DFT results

At the HSE06 on r²SCAN geometries level, Ga-site-doped GaAs (F-43m) with 8.1×10²⁰ Mg atoms per cm³ (3.7% of that sublattice) (neutral dopants on a regular lattice, r2SCAN cell of the dopant-free crystal, SOC off) (remark: not checked against measurements) shows a number of free holes per dopant of 1 and a computed band gap of the undoped host of 1.318 eV.
According to HSE06 on r²SCAN geometries, Si3Ge (P-4m2) with Al on 12.5% of the Ge sites (1.5×10²¹ cm⁻³) (ordered alloy, periodic array of neutral dopants, at the undoped r2SCAN lattice, no spin-orbit coupling) (remark: not checked against measurements) has a number of free holes per dopant of 1 and a computed band gap of the undoped host of 0.905 eV.
At the HSE06 on r²SCAN+rVV10 geometries level, Ta-doped 2H-WS2 (P63/mmc) with 3.12% of W sites substituted (5.7×10²⁰ cm⁻³) (layered bulk, periodic dopants (q = 0), undoped r2SCAN+rVV10 cell, w/o SOC) (remark: not checked against measurements) shows a number of free holes per dopant of 1 and a computed band gap of the undoped host of 1.576 eV.
At the DFT-r2SCAN level, As-site-doped GaAs (F-43m) with 3.4×10²⁰ Ge atoms per cm³ (1.56% of that sublattice) (neutral dopants on a regular lattice, r2SCAN cell of the dopant-free crystal, SOC off) (remark: not checked against measurements) shows a number of free holes per dopant of 1.
According to r²SCAN on r²SCAN+rVV10 geometries, 2H-phase MoS2 (P63/mmc) with 6.25% substitution of As for S (dopant density 2.3×10²¹ cm⁻³) (layered bulk, periodic dopants (q = 0), undoped r2SCAN+rVV10 cell, w/o SOC) (remark: not checked against measurements) has a number of free holes per dopant of 1.
According to LAK on r²SCAN geometries, InP (F-43m) with C on 6.25% of the P sites (1.2×10²¹ cm⁻³) (periodic array of neutral dopants, at the undoped r2SCAN+rVV10 lattice, no spin-orbit coupling) (remark: not checked against measurements) has a number of free holes per dopant of 1.
At the HSE06 on r²SCAN geometries level, Ge-site-doped SiGe (F-43m) with 7.3×10²⁰ Ga atoms per cm³ (3.12% of that sublattice) (non-SOC calculation, ordered alloy host at its undoped r2SCAN lattice constants, periodic neutral impurity array) (remark: not checked against measurements) shows a number of free holes per dopant of 1 and a computed band gap of the undoped host of 1.091 eV.
At the LAK on r²SCAN geometries level, In-doped Ge (Fd-3m, 3.4×10²⁰ cm⁻³, 0.781 at.% substitutional In) (neutral dopants on a regular lattice, r2SCAN cell of the dopant-free crystal, SOC off, L valley used for the CBM) (remark: not checked against measurements) shows a number of free holes per dopant of 1.
At the TASK on r²SCAN+rVV10 geometries level, 2H-phase WS2 (P63/mmc) with 6.25% substitution of P for S (dopant density 2.3×10²¹ cm⁻³) (layered bulk, periodic dopants (q = 0), undoped r2SCAN+rVV10 cell, w/o SOC) (remark: not checked against measurements) shows a number of free holes per dopant of 1.
At the LAK on r²SCAN geometries level, Al-substituted Si3Ge (P-4m2, 2.08% of Ge atoms replaced, dopant density 2.5×10²⁰ cm⁻³) (non-SOC calculation, ordered alloy host at its undoped r2SCAN lattice constants, periodic neutral impurity array) (remark: not checked against measurements) shows a number of free holes per dopant of 1.
According to LAK on r²SCAN geometries, heavily germanium-doped InAs (F-43m, 1.1×10²¹ dopant atoms/cm³ on 6.25% of the arsenic sites) (periodic doping, neutral charge state, lattice vectors held at pristine r2SCAN+rVV10 values, SOC off) (remark: not checked against measurements) has a number of free holes per dopant of 1.
At the r²SCAN on r²SCAN+rVV10 geometries level, 2H-phase MoSe2 (P63/mmc) with 12.5% substitution of Ta for Mo (dopant density 2.0×10²¹ cm⁻³) (layered bulk, periodic dopants (q = 0), undoped r2SCAN+rVV10 cell, w/o SOC) (remark: not checked against measurements) shows a number of free holes per dopant of 1.